Computed values

CdHgZnSe3 (Cc) | CAM-B3LYP (remark: doubtful: it includes the strain energy of another functional's geometry) | mixing energy relative to Cd2ZnSe3 and Hg2ZnSe3 in the Imm2 structure 0.343 meV per atom
CdHg3Zn2Se6 (P1) | CAM-B3LYP (remark: doubtful: it includes the strain energy of another functional's geometry) | mixing energy relative to Cd2ZnSe3 and Hg2ZnSe3 in the Imm2 structure 0.220 meV per atom